Computed values

Q: What does DFT-r2SCAN give for Mg2Ag5Sn (I4/mmm)?
A: The mean Bader basin volume V_Bader of Mg is 6.3 Å3, the mean Bader basin volume V_Bader of Ag is 22.2 Å3 and the mean Bader basin volume V_Bader of Sn is 24.0 Å3.

Q: What does r²SCAN+U give for Sr10Cu5W4MoO30 (I4/m)?
A: The mean Bader basin volume V_Bader of Sr is 15.8 Å3, the mean Bader basin volume V_Bader of Cu is 8.8 Å3, the mean Bader basin volume V_Bader of W is 8.3 Å3, the mean Bader basin volume V_Bader of Mo is 8.2 Å3 and the mean Bader basin volume V_Bader of O is 12.6 Å3.

Task: estimate the DFT-r2SCAN result for TmP5O14 (C2/c).
Answer: mean Bader basin volume V_Bader of Tm 11.8 Å3, mean Bader basin volume V_Bader of P 2.9 Å3 and mean Bader basin volume V_Bader of O 16.0 Å3

Task: estimate the r²SCAN+U result for Rb2UCl5 (Pnma).
Answer: mean Bader basin volume V_Bader of Rb 27.6 Å3, mean Bader basin volume V_Bader of U 21.7 Å3 and mean Bader basin volume V_Bader of Cl 33.6 Å3